Calculated properties

At the DD-PBE0 on r2SCAN geometries level, an extra Li atom in organosilicate glass (SiCOH) whose bridges are one-quarter CH2 (charge +1, Fermi level at the gap centre, ⟨lowest-energy site⟩ averaged over the simulation cells) (remark: not checked against measurements; the glass is a bond-switching model) shows a solution energy relative to an isolated Li atom of -3.01 eV.
At the DFT (PBEsol) level, the Σ17 (223) twin boundary in B20 CoSi (remark: not checked against measurements; a lower structure may exist) shows a grain boundary formation energy of 1.554 J/m2.
At the RPBE//r2SCAN+rVV10 level, the etch step SF4(g) → F (on 1 Hf) + SF3 (on 2 Hf and 1 O) (SF4 breaking its S-F bond) on bare monoclinic HfO2(-111) (1.31 nm² cell) (remark: not checked against measurements) shows an energy of reaction, separated reactants to product of -1.43 eV.
At the DFT (PBEsol) level, HfO2 in the antipolar Pbca structure with a cation-site Te doping level of 12.5% (zero stress, one Hf28Te4O64 special quasirandom structure (SQS)) (remark: not checked against measurements) shows an energy referenced to the polar Pca21 structure of 2.6 meV per formula unit.